Calculated properties

Ti2BSn in P63/mmc, neutral Ti vacancy, 32-atom cell
functional: SCAN
N(E) within ~0.4 eV of E_F: 0.485 states/eV per atom

rutile ruthenium dioxide, N-on-O substitution, on 1 of 16 sublattice sites
functional: PBE
N(E) within ~0.4 eV of E_F: 0.631 states/eV per atom

LaRu2Si2 in I4/mmm
functional: LAK
N(E) within ~0.4 eV of E_F: 0.442 states/eV per atom

SbNbS4 in P-6m2, No. 187
functional: vdW-DF
N(E) within ~0.4 eV of E_F: 0.550 states/eV per atom

ordered PdSi0.25Ge0.75 in P21/m, No. 11, Au-on-Pd substitution (site 2 of 4), Au doping level: 6.25%
functional: revPBE
N(E) within ~0.4 eV of E_F: 0.285 states/eV per atom

ordered TaW0.5Mo0.5Se4 in Pmm2, No. 25
functional: vdW-DF-C09
remark: doubtful: the average over energy may be far from the value at the Fermi level itself, and can even change the other way
N(E) within ~0.4 eV of E_F: 0.470 states/eV per atom

TiMoN2 in P-3m1
functional: AM05
N(E) within ~0.4 eV of E_F: 0.359 states/eV per atom

AgO in P42/mmc, under -0.8% of biaxial strain in the (001) plane
functional: PBEsol
remark: doubtful: the average over energy may be far from the value at the Fermi level itself, and can even change the other way
N(E) within ~0.4 eV of E_F: 0.489 states/eV per atom

InBP2 in R3m, No. 160, Hg-on-In substitution, on 1 of 7 sublattice sites
functional: PBEsol
N(E) within ~0.4 eV of E_F: 0.168 states/eV per atom

Sn3S4TeSe in P3m1
functional: PBE+D3(BJ)
N(E) within ~0.4 eV of E_F: 0.196 states/eV per atom
energy relative to the composition-weighted average of Sn3S4Se2 and Sn3S4Te2 in their P3m1 forms: 1.055 meV atom⁻¹

Zr5ScGaTe2 in Amm2, No. 38
functional: r2SCAN
N(E) within ~0.4 eV of E_F: 0.462 states/eV per atom
energy relative to the composition-weighted average of Sc6GaTe2 and Zr6GaTe2 in their P-62m forms: -21.71 meV atom⁻¹

CaAgGe in P-62m, No. 189
functional: LDA
N(E) within ~0.4 eV of E_F: 0.543 states/eV per atom